Calculated properties

With PBEsol ΔSCF on HSE06 geometries, we obtain for a Si atom (bonded to 1 N at 1.75 Å, 1 S at 2.16 Å and 2 Si at 2.34 to 2.36 Å; bonded to the added S; 1.2 Å into the Si from the interface) at a regular Si-Si bond with added S (charge 0; 0.9 Å into the Si from the interface) in a stack of nitrided SiO2 on (001) silicon (remark: atoms' shifts narrowly missed their lab check; one small model of the interface; the frozen core made Si's shifts 12% too large in test molecules) a Si 2p BE shift (zero at the mean line inside defect-free Si) of 1.05 eV, an initial-state term of the Si 2p XPS chemical shift, measured from the mean peak position within the Si layer of the defect-free model of 0.74 eV and a final-state component of the Si 2p CLS (vs. defect-free Si interior average) of 0.31 eV.
With r2SCAN+rVV10//rev-vdW-DF2, we obtain for the Ni(CH2CHCH2)2/NiSi(111) adsorption system (Ni/Si-terminated, 1.7 CH2CHCH2/nm² preadsorbed) (surface cell area 1.16 nm²) (remark: the same calculation in rev-vdW-DF2 missed its lab check on clean surfaces; the layer rearranges into a higher form than its reference, and a lower one may exist) an adsorbate binding energy (negative = attractive) of -2.37 eV.
With ωB97M-V/SMD//B3LYP-D4 with no outer waters, we obtain for the [TiF(OH)2(H2O)3] species in an aqueous medium (octahedral structure, 2S + 1 = 2) a Ti–F Wiberg BO of 0.58, a Ti–OH Wiberg bond index (min) of 0.69, a maximum Ti–OH Wiberg bond index of 0.71, a min. Ti–O(aqua) Wiberg bond order (WBO) of 0.19 and a WBI_max(Ti–OH₂) of 0.30.
Calculations on the first transition state in the aqueous cleavage of the Si-O bond of Si(OH)F2-OSi(OH)3 (a cluster model of SiO2) by two HF (3 further explicit waters, etchant at 1 mol/L, its parts already together, associative path; at this point: Si-F forms) with ωB97M-V/SMD//B3LYP-D4 yield a Wiberg bond order between the central Si and the leaving O of 0.72, an IAO-derived charge of the silicon center of 2.04 e, an IAO charge on the leaving O of -1.02 e and a bond order (Wiberg) of the nascent Si–F bond of 0.20.
With B3LYP-D4/C-PCM, we obtain for the intermediate in the aqueous cleavage of the Si-O bond of Si(OSiH3)2(O⁻)-OSiH3 (a cluster model of SiO2 in an alkali) by water (3 further explicit waters, in pure water, associative path; at this point: adduct) an internuclear distance of the scissile Si–O bond to the leaving group of 1.794 Å.
Calculations on the reaction SiHCl* → SiH* + Cl* (decomposition of an adsorbed fragment; the group's Cl moves to a surface Ge atom that is two bonds from its site) bridging the two atoms of one dimer (Ge and Ge) on Si(001)-2×1 topped by a layer of Ge and otherwise clean (2.36 nm² supercell) with rev-vdW-DF2//r2SCAN+rVV10 (remark: not checked against measurements; other bonds change too) yield an energy change of the reaction of 0.41 eV.
Calculations on ruthenium monosilicide in Pm-3m, No. 221 (biaxial tension, ε_xx = ε_yy, σ_zz = 0, z ⊥ (100)) with DFT-r2SCAN (remark: past the first instability in r2SCAN) yield a through-thickness strain at 8% equibiaxial strain of -3.2 %, a through-thickness strain at 10% equibiaxial strain of -3.9 %, a through-thickness strain at 12% equibiaxial strain of -4.6 %, a through-thickness strain at 14% equibiaxial strain of -5.7 % and a through-thickness strain at 16% equibiaxial strain of -7.5 %.
Calculations on an ordered monolayer of the phosphonic acid C12H24F3O3P (R-PO(OH)2 → RPO3H* + ½ H2, R = 12,12,12-trifluorododecyl) on bare Ta(110) (3.26 molecules per nm², 1 per cell) with r2SCAN+rVV10 on rev-vdW-DF2 geometries (remark: not checked against measurements) yield an energy change per molecule on reaction of the gas with the uncoated surface (negative if energy is released) of -4.71 eV and a bare-substrate work function of 5.00 eV.